Computed values

Formula	System	Theory	Remark	Result
wurtzite AlN with Mg on 25% of the cation sites and Ti on 25% of the cation sites	stress-free, one quasi-random Al24Mg12Ti12N48 cell, single domain	DFT-PBEsol	the same calculation in r2SCAN+rVV10 missed its lab check	piezoelectric coefficient d33 22.0 pm/V; piezoelectric coefficient d31 -7.9 pm/V; piezoelectric coefficient d15 -2.4 pm/V; clamped-film piezoelectric coefficient d33,f along c 11.67 pm/V
wurtzite Al0.67Sc0.33N with 4.17% In on the cation sublattice	zero stress, single Al30Sc16In2N48 SQS, monodomain state	DFT-r2SCAN	the same calculation in r2SCAN+rVV10 missed its lab check	piezoelectric coefficient d33 20.5 pm/V; piezoelectric coefficient d31 -7.5 pm/V; piezoelectric coefficient d15 -2.4 pm/V; clamped-film piezoelectric coefficient d33,f along c 11.27 pm/V
wz-GaN:Zn,Ti with 25% Zn and 25% Ti as percentages of all cation sites	zero stress, single Ga24Zn12Ti12N48 SQS, monodomain state	DFT-HSE06	the same calculation in r2SCAN+rVV10 missed its lab check	piezoelectric coefficient d33 5.0 pm/V; piezoelectric coefficient d31 -2.1 pm/V; piezoelectric coefficient d15 -2.1 pm/V; clamped-film piezoelectric coefficient d33,f along c 3.29 pm/V
w-ZnO with 4.17% In and 2.08% compensating vacancies on the cation sublattice	zero stress, single Zn45In2O48 SQS, monodomain state	DFT (LDA)	the same calculation in r2SCAN+rVV10 missed its lab check; the gap is narrow, which makes responses unsure	piezoelectric coefficient d33 21.5 pm/V; piezoelectric coefficient d31 -8.6 pm/V; piezoelectric coefficient d15 -14.5 pm/V; clamped-film piezoelectric coefficient d33,f along c 11.25 pm/V
wurtzite GaN with 25% La on the cation sublattice	zero stress, single Ga36La12N48 SQS, monodomain state	DFT (LDA)	the same calculation in r2SCAN+rVV10 missed its lab check	piezoelectric coefficient d33 9.5 pm/V; piezoelectric coefficient d31 -5.5 pm/V; piezoelectric coefficient d15 -11.6 pm/V; clamped-film piezoelectric coefficient d33,f along c 4.81 pm/V
La,Mo-codoped polar orthorhombic ZrO2 (Pca2₁) with 6.25% La and 3.12% Mo on the cation sites	σ = 0, Zr29La2MoO64 SQS (one configuration), monodomain, direction 1 = longest axis, direction 3 = +P defined from the fluorite structure	DFT-HSE06	not checked against measurements	piezoelectric coefficient d33 -1.5 pm/V; piezoelectric coefficient d31 -7.1 pm/V; piezoelectric coefficient d32 -2.4 pm/V; piezoelectric coefficient d15 -6.7 pm/V; piezoelectric coefficient d24 8.0 pm/V; clamped-film piezoelectric coefficient d33,f along c -3.96 pm/V
polar orthorhombic Hf0.5Zr0.5O2 with Ti substituting for 6.25% of the cations	σ = 0, Hf15Zr15Ti2O64 SQS (one configuration), monodomain, direction 1 = longest axis, direction 3 = +P defined from the fluorite structure	DFT-PBEsol	not checked against measurements	piezoelectric coefficient d33 -2.4 pm/V; piezoelectric coefficient d31 -5.0 pm/V; piezoelectric coefficient d32 -2.7 pm/V; piezoelectric coefficient d15 -5.3 pm/V; piezoelectric coefficient d24 8.7 pm/V; clamped-film piezoelectric coefficient d33,f along c -4.56 pm/V
wz-GaN:Sr,Zr with 4.17% Sr and 4.17% Zr as percentages of all cation sites	zero stress, single Ga44Sr2Zr2N48 SQS, monodomain state	r²SCAN+rVV10	this method missed its lab check	piezoelectric coefficient d33 4.1 pm/V; piezoelectric coefficient d31 -1.9 pm/V; piezoelectric coefficient d15 -3.9 pm/V; clamped-film piezoelectric coefficient d33,f along c 2.90 pm/V
Lu,Ta-codoped polar orthorhombic HfO2 (Pca2₁) with 6.25% Lu and 6.25% Ta on the cation sites	σ = 0, Hf28Lu2Ta2O64 SQS (one configuration), monodomain, direction 1 = longest axis, direction 3 = +P defined from the fluorite structure	r²SCAN+rVV10	not checked against measurements	piezoelectric coefficient d33 -2.1 pm/V; piezoelectric coefficient d31 -2.8 pm/V; piezoelectric coefficient d32 -1.8 pm/V; piezoelectric coefficient d15 -2.4 pm/V; piezoelectric coefficient d24 6.8 pm/V; clamped-film piezoelectric coefficient d33,f along c -3.48 pm/V
polar orthorhombic (Pca21) ZrO2 with S on 6.25% of the anion sites	fully relaxed Zr32O60S4 supercell, single-domain, x_1 along the long axis and x_3 along P, with P referenced to fluorite	DFT-PBEsol	not checked against measurements	piezoelectric coefficient d33 -3.5 pm/V; piezoelectric coefficient d31 1.6 pm/V; piezoelectric coefficient d32 -7.1 pm/V; piezoelectric coefficient d15 -3.9 pm/V; piezoelectric coefficient d24 12.1 pm/V; clamped-film piezoelectric coefficient d33,f along c -5.74 pm/V
wurtzite AlN with Ca on 8.33% of the cation sites and Ti on 8.33% of the cation sites	stress-free, one quasi-random Al40Ca4Ti4N48 cell, single domain	DFT (LDA)	the same calculation in r2SCAN+rVV10 missed its lab check	piezoelectric coefficient d33 10.0 pm/V; piezoelectric coefficient d31 -3.9 pm/V; piezoelectric coefficient d15 -3.7 pm/V; clamped-film piezoelectric coefficient d33,f along c 6.59 pm/V
w-Zn0.67Mg0.33O with 4.17% Al and 2.08% compensating vacancies on the cation sublattice	zero stress, single Zn29Mg16Al2O48 SQS, monodomain state	DFT-PBEsol	the same calculation in r2SCAN+rVV10 missed its lab check	piezoelectric coefficient d33 15.9 pm/V; piezoelectric coefficient d31 -7.2 pm/V; piezoelectric coefficient d15 -11.3 pm/V; clamped-film piezoelectric coefficient d33,f along c 8.08 pm/V
Hf0.5Zr0.5O2:Dy (Pca2₁, 6.25% cation-site substitution, 1.56% of O sites vacant for charge balance)	σ = 0, Hf15Zr15Dy2O63 SQS (one configuration), monodomain, direction 1 = longest axis, direction 3 = +P defined from the fluorite structure	DFT (LDA)	not checked against measurements	piezoelectric coefficient d33 -3.1 pm/V; piezoelectric coefficient d31 -0.1 pm/V; piezoelectric coefficient d32 -2.7 pm/V; piezoelectric coefficient d15 -1.2 pm/V; piezoelectric coefficient d24 8.5 pm/V; clamped-film piezoelectric coefficient d33,f along c -4.14 pm/V
w-ZnO with 4.17% Hf and 4.17% compensating vacancies on the cation sublattice	zero stress, single Zn44Hf2O48 SQS, monodomain state	DFT (LDA)	the same calculation in r2SCAN+rVV10 missed its lab check	piezoelectric coefficient d33 14.7 pm/V; piezoelectric coefficient d31 -7.0 pm/V; piezoelectric coefficient d15 -14.3 pm/V; clamped-film piezoelectric coefficient d33,f along c 6.33 pm/V
Y,Ta-codoped polar orthorhombic HfO2 (Pca2₁) with 6.25% Y and 6.25% Ta on the cation sites	σ = 0, Hf28Y2Ta2O64 SQS (one configuration), monodomain, direction 1 = longest axis, direction 3 = +P defined from the fluorite structure	DFT-HSE06	not checked against measurements	piezoelectric coefficient d33 -1.7 pm/V; piezoelectric coefficient d31 -4.4 pm/V; piezoelectric coefficient d32 -1.4 pm/V; piezoelectric coefficient d15 -3.5 pm/V; piezoelectric coefficient d24 5.9 pm/V; clamped-film piezoelectric coefficient d33,f along c -3.27 pm/V
polar orthorhombic (Pca21) Hf0.5Zr0.5O2 with Lu on 12.5% of the cation sites and Ta on 12.5% of the cation sites	stress-free, one quasi-random Hf12Zr12Lu4Ta4O64 cell, single domain, axis 1 the long one and 3 along the polarization as counted from fluorite	r²SCAN+rVV10	not checked against measurements	piezoelectric coefficient d33 -2.4 pm/V; piezoelectric coefficient d31 -3.4 pm/V; piezoelectric coefficient d32 -2.1 pm/V; piezoelectric coefficient d15 -3.1 pm/V; piezoelectric coefficient d24 7.7 pm/V; clamped-film piezoelectric coefficient d33,f along c -4.11 pm/V